Computed values

formula & case & theory & remark & isotropic hf interaction constant a of ⁶⁹Ga [MHz] & anisotropic part (A∥ − a$_{iso}$)/2 of the ⁶⁹Ga hyperfine interaction [MHz] \\
\hline
GaN & Ca$_\text{Ga}$–F$_\text{N}$ complex, charge 0, spin 1/2, about C1 symmetry, nucleus: Ga with 4 N at 1.93 to 1.95 Å, 3.12 Å from the atom with the most spin & HSE06 & this charge is never the stable one; the isotropic part lacks core polarization & 88.3 & 4.11 \\